DFT results

bixbyite In2O3 (Ia-3), Zn on In's site, charge +1, spin 1, on the In site with 6 O at a mean 2.19 Å, about C2 symmetry, nucleus: In with 6 O at 2.13 to 2.29 Å, 4.79 Å from the atom with the most spin, mean of 2 alike; hybrid DFT (HSE06) (remark: a lower, rearranged state exists; the isotropic part lacks core polarization); smallest-magnitude principal component of the indium-115 hyperfine interaction: -22.7 MHz; indium-115 hyperfine tensor eigenvalue with the second-largest absolute value: -24.8 MHz; largest-magnitude principal value of the ¹¹⁵In hyperfine tensor: -25.0 MHz